First-principles data

Compound, Space group, System, Functional, Remark, E_form [eV]
LuCaNaH6, "P-6, no. 174", "neutral antisite sodium on the lutetium sublattice (Na(Lu)), supercell size: 54 atoms, reference: pure elements", optB88-vdW, doubtful: it includes the strain energy of another functional's geometry, 6.69
Pd6NbCa, "P4/mmm, no. 123", "neutral vacancy on the calcium sublattice (V(Ca)), supercell size: 32 atoms, reference: pure elements", OFR2, doubtful: it includes the strain energy of another functional's geometry, 3.69
In7P3As4, "Imm2, no. 44", "neutral antisite phosphorus on the arsenic sublattice (P(As)) (site 2 of 2), supercell size: 28 atoms, reference: pure elements", DFT-HSE06, doubtful: it includes the strain energy of another functional's geometry, 0.06
CoRh2Fe, "I-4m2, no. 119", "neutral vacancy on the cobalt sublattice (V(Co)), supercell size: 32 atoms, reference: pure elements", DFT-r2SCAN, doubtful, 1.79
Sc8CN3S3, "R-3m, no. 166", "neutral vacancy on the nitrogen sublattice (V(N)), supercell size: 30 atoms, reference: pure elements", MACE-MPA-0 (machine-learned potential), -, 4.32
InPO4, "I4_1/amd, no. 141", "neutral vacancy on the oxygen sublattice (V(O)), supercell size: 36 atoms, reference: pure elements", DFT-HSE06, doubtful: it includes the strain energy of another functional's geometry, 4.57
Ni2Pd9Te, "P4/mmm, no. 123", "neutral antisite tellurium on the palladium sublattice (Te(Pd)) (site 4 of 4), supercell size: 24 atoms, reference: pure elements", DFT (LDA), doubtful: it includes the strain energy of another functional's geometry, -0.83
Co9WTa2, "P4/mmm, no. 123", "neutral vacancy on the tungsten sublattice (V(W)), supercell size: 48 atoms, reference: pure elements", GAM, doubtful: it includes the strain energy of another functional's geometry, 4.02
MgCdS2, R3m, "neutral Mg interstitial, 32-atom cell, from the pure elements", DFT (LDA), doubtful: it includes the strain energy of another functional's geometry, 1.45
GaFe2Sr3O9, "P-3m1, no. 164", "neutral vacancy on the oxygen sublattice (V(O)) (next to 2 Fe), supercell size: 45 atoms, reference: pure elements", DFT-r2SCAN, -, 0.77
Sn4Ge3Si5, "Pm, no. 6", "neutral vacancy on the germanium sublattice (V(Ge)) (site 2 of 3), supercell size: 24 atoms, reference: pure elements", DFT-r2SCAN, doubtful, 1.96
NbSn3TiS10, "P3m1, no. 156", "neutral antisite sulfur on the tin sublattice (S(Sn)) (site 1 of 3), supercell size: 45 atoms, reference: pure elements", DFT (LDA), doubtful: it includes the strain energy of another functional's geometry, 1.96